DFT results

Formula  Space group  Case  Method  Remark  Result
Ba2Se3  I41md  -  SOGGA  without LO-TO splitting  highest Γ-point phonon frequency 252 cm⁻¹
TiAuGa  F-43m  -  PET-OMAD-S (machine-learned potential)  without LO-TO splitting  highest Γ-point phonon frequency 233 cm⁻¹
Sr₂NbO₄  I4/mmm, tetragonal  pressure: 5 GPa  DFT-PBEsol  -  lowest zone-center optical phonon frequency (negative if imaginary) 101.0 cm⁻¹
HfTaNiSi₃  Amm2, orthorhombic  -  DFT-r2SCAN  without LO-TO splitting  highest Γ-point phonon frequency 400 cm⁻¹
VMo3Ru4  P-6m2  -  HISS  -  calculated Eg 0.00 eV
Cd₂HgS₂Te  I-4m2, tetragonal  -  Stillinger-Weber (force field)  without LO-TO splitting  highest Γ-point phonon frequency 354 cm⁻¹
SrZn2O3  Immm  -  DFT-PBEsol  -  me* 0.27 mₑ
WMoIrPt  Pmmm  -  PET-OMat-S (machine-learned potential)  without LO-TO splitting  highest Γ-point phonon frequency 180 cm⁻¹